DFT results

compound  symmetry  system  theory  remark  isotropic ¹⁸¹Ta hyperfine coupling a [MHz]
β-N4Si3  -  interstitial Ta atom, charge +1, spin 1, about S6 symmetry, nucleus: Ta with 6 N at 2.40 to 2.41 Å, part of the defect and with the most spin  PBEsol on HSE06 geometries  transition-metal guests' couplings missed their lab check; much of the isotropic part may be the PAW potential's error; the PAW potential made test molecules' isotropic parts too large; the orbital term is left out, and may be large; the isotropic part lacks core polarization  794
diamond cubic Si  Fd-3m  Ta on Si's site, charge 0, spin 1/2, about D2d symmetry, nucleus: Ta with 4 Si at 2.51 Å, part of the defect and with the most spin  HSE06  transition-metal guests' couplings missed their lab check; much of the isotropic part may be the PAW potential's error; the PAW potential made test molecules' isotropic parts too large; the orbital term is left out, and may be large; the isotropic part lacks core polarization; in a test radical the isotropic part was over 25% off the all-electron value  -87.4
monoclinic HfO2  P2_1/c  interstitial Ta atom, charge 0, spin 1/2, about C1 symmetry, nucleus: Ta with 6 O at 2.07 to 2.35 Å and 3 Hf at 2.60 to 2.83 Å, part of the defect and with the most spin  HSE06  transition-metal guests' couplings missed their lab check; much of the isotropic part may be the PAW potential's error; the PAW potential made test molecules' isotropic parts too large; the orbital term is left out, and may be large; the isotropic part lacks core polarization; in a test radical the isotropic part was over 25% off the all-electron value  235